{"compound": "VNi5", "space_group": "C2/m", "method": "r²SCAN", "mean bond length between the V site and its 12 nearest neighbours [Å]": 2.473}